Simulation summary

Formula & Case & Theory & Remark & Transition level above valence band of 4H-SiC (+1/0) [eV] & Transition level above valence band of 4H-SiC (0/-1) [eV] & Transition level above valence band of 4H-SiC (-1/-2) [eV] \\
\hline
a Si dangling bond (backed by two C and one N) with B in place of the Si near the interface of nitrided SiO2 on 4H-SiC(11-20) & 0.7 Å into the 4H-SiC from interface 2 & HSE06 & one site in one model; one charge is only metastable; this method missed its lab check & -0.85 & 3.38 & 3.83 \\